DFT results

Compound  Space group  System  Functional  Remark  Result
monoclinic HfO2  P21/c  C on O's site next to F on O's site, charge 0, spin 1/2, on the O site with 4 Hf at a mean 2.20 Å and the O site with 3 Hf at a mean 2.08 Å, about C1 symmetry, nucleus: O with 4 Hf at 2.13 to 2.27 Å, 2.75 Å from the atom with the most spin  DD-PBE0 on HSE06 geometries  this charge is never the stable one; the sign means little, as η is near 1  quadrupole coupling eQVzz/h of ¹⁷O -0.65 MHz
amorphous In-Ga oxide (In:Ga = 1:1)  -  In atom (bonded to 5 O; 3.47 Å from the defect) at an O vacancy (charge 0; the missing O was bonded to 1 In and 3 Ga; nearest metals In at 1.5 Å, Ga at 1.6 Å, Ga at 2.7 Å, Ga at 2.7 Å and Ga at 3.1 Å)  r2SCAN  such values missed their lab check, which had only other elements; a learned potential made the glass; includes a lasting rearrangement of the glass  quadrupole coupling C_Q of ¹¹⁵In -364 MHz; field-gradient asymmetry η 0.62
Cl on O's site in amorphous Ga-Zn oxide (Ga:Zn = 1:5)  -  mean over sites, Fermi level at the conduction band minimum, against ½Cl2 and ½O2  r2SCAN  a learned potential made the glass; not checked against measurements  formation energy (charge +1) 1.60 eV
gas-phase reaction VCl → V + Cl  -  -  a collision-limit estimate on CCSD(T)//PBE0-D3(BJ)  not checked against measurements; a ground state's spin is unsure; a large T1 diagnostic  log10 of an upper bound on the high-pressure rate constant in s⁻¹ (200 °C) -29.6; log10 of an upper bound on the high-pressure rate constant in s⁻¹ (300 °C) -21.8; log10 of an upper bound on the high-pressure rate constant in s⁻¹ (400 °C) -16.4
amorphous In-Ga-Zn oxide (In:Ga:Zn = 2:1:1)  -  In atom (bonded to 5 O; 2.96 Å from the defect) at interstitial H (charge -1; as H on metal; nearest metals Zn at 1.6 Å, Ga at 1.8 Å, In at 3.0 Å, In at 3.2 Å and Zn at 3.3 Å)  r2SCAN  such values missed their lab check, which had only other elements; a learned potential made the glass; usually not the lowest form at this charge  quadrupole coupling C_Q of ¹¹⁵In 267 MHz; field-gradient asymmetry η 0.49
bare Al(111)  -  Si atom (in Cl3Si; bonded to 3 Cl, and to Al of the surface) of reacted SiCl4 (split into Cl3Si (on Al) and Cl (on Al)), coverage 0.91 per nm²  RPBE ΔSCF on r2SCAN+rVV10 geometries  not checked against measurements; other products may be lower  core-level Si 2p3/2 binding-energy shift (relative to Si bonded to 4 Cl in gaseous SiCl4, after adding the adsorbate-free surface's work function) -4.35 eV
Si–Si bond cleavage by HF in water at the (100)-like SiH(OH)-Si edge site of the H-terminated Si10 cage cluster  -  microsolvated by 3 extra waters, 1 mol/L etchant, associative route  PBE0-D3(BJ)/SMD//B3LYP-D4  this method missed its lab check; the change with temperature is unreliable  log10 of the Eyring rate per bond in s⁻¹ (80 °C, 1 mol/L of etchant) 0.7
CH adsorbed on Si-terminated Mo3Si(110)  -  -  r2SCAN+rVV10//rev-vdW-DF2  the same calculation in rev-vdW-DF2 missed its lab check  formation energy (against CH4(g) and H2(g)) 1.47 eV
rutile TiO2 with 2 Al for Ti and 1 O vacancy in 16 formula units  -  lowest arrangement found, (101) film clamped to the lattice of IrO2, space group Cm  r2SCAN+rVV10  not checked against measurements; the rutile cell can't hold a distortion that may lower it; functionals give different space groups; for one orientation of the dopants  computed band gap 2.4 eV
the aqueous conversion of [TiO(SO4)(H2O)4] (distorted octahedral, singlet, ligand bound by 1 sulfuryl O) to [Ti(SO4)(OH)2(H2O)2] (octahedral, singlet, ligand bound by 2 sulfuryl O)  -  balanced by liquid water; ligand, in any protonation state: sulfate  PBE0-D3(BJ)/SMD//B3LYP-D4 with no outer waters  not checked against measurements  standard Gibbs energy change at 25 °C -5.6 kJ/mol
gaseous CuI  -  name: copper monoiodide  ωB97M-V//ωB97X-D3(BJ)  not checked against measurements; probably a little low, as the bonds to iodine come out too short  vertical electron affinity 1.26 eV; anion vertical detachment energy 1.44 eV
gaseous OsO  -  name: osmium monoxide  CCSD(T)//ωB97X-D3(BJ)  a ground state's spin is unsure; lacks the spin-orbit correction  vertical ionization energy 9.09 eV
gas-phase reaction RuCpEt(CO)2 → RuCpH(CO)2 + C2H4  -  -  ωB97M-V//PBE0-D3(BJ)  not checked against measurements  reaction enthalpy at 298 K 58.0 kJ/mol; Gibbs energy of reaction at 298 K and 1 bar 12 kJ/mol; Gibbs energy of reaction at 500 K and 1 bar -21 kJ/mol; Gibbs energy of reaction at 700 K and 1 bar -53 kJ/mol
an isolated pair of neutral Zr and Nb atoms  -  lowest electronic state found, head-on collision, by centre-of-mass energy  scalar-relativistic ωB97M-V  not checked against measurements  distance of closest approach (at 1000 eV) 0.656 Å; distance of closest approach (at 3000 eV) 0.4681 Å
gaseous VOF2⁻  -  triplet, anion of: difluorooxovanadium  ωB97M-V//ωB97X-D3(BJ)  the singlet is spin-contaminated, so the true gap may differ much  electronic energy of the singlet relative to the triplet 0.25 eV
a parallel bilayer of InSe in AbbA BccB stacking  -  under a vertical pressure of 4 GPa, sites lettered from the bottom, anions in capitals  LDA  not checked against measurements  interlayer spacing between the facing atomic planes 2.479 Å; electrostatic potential step (vacuum above minus below) -23.4 mV; interlayer shear mode of rigid layers 25.1 cm-1; interlayer breathing mode of rigid layers 43.2 cm-1; mean electrostatic potential at the upper layer's atoms minus the lower's -24.6 mV